First-principles data

Co at the Σ9 (221)[1-10] symmetric tilt grain boundary in fcc Ir, substituting for Ir, 2.25 solute atoms per nm² | PBEsol + Landauer transport (remark: the same calculation in r2SCAN missed its lab check on pure metals' clean boundaries; the functionals differ widely on the added resistance; what a magnetic solute adds depends strongly on the functional; may not be converged) | additional specific resistance due to the solute 0.074 fΩ m² | area-specific resistance 0.684 fΩ m² | R̄ 57.5 % | Landauer conductance per unit area 0.8407 ×10¹⁵ S/m²